DFT results

Zr3InB (Pm-3m) / r2SCAN+SOC / enthalpy of formation: -0.51 eV/atom